DFT results

| Formula | System | Functional | Remark | Harmonic freq. (intensity-weighted avg.) [cm-1] |
|---|---|---|---|---|
| α-cristobalite SiO2(101) with 4.9 single silanols per nm² | band of the O-H stretch of hydrogen-bonded OH bonded to Si (2 modes per cell) at the reacting site after the step O-MoCl4* + N2H4 → O-MoCl3(NHNH2)* + HCl (earlier: MoCl5 binds at O-H and loses Cl as HCl), 1.6 nm² cell | PBEsol | such values missed their lab check in r2SCAN+rVV10; the product may have lower forms | 3368 |